{"compound": "Hf2Pt2GeSn", "space_group": "R3m", "method": "MGGAC", "orientationally averaged effective hole mass (harmonic average) [m_0]": 0.385}
{"compound": "trigonal In2Ga4PSb5", "space_group": "P3m1", "method": "MACE-MPA-0 (machine-learned potential)", "remark": "without LO-TO splitting", "highest-frequency Γ mode without LO–TO splitting [cm^-1]": 328}